Calculated properties

r2SCANh run on Sr2MnGe2OS6 (P-421m) finished: r²SCANh bandgap Eg = 3.30 eV, ΔEg (smallest vertical gap minus band gap, r²SCANh) = 0.00 eV; vs expt.: band gap 3.2 eV (tetragonal)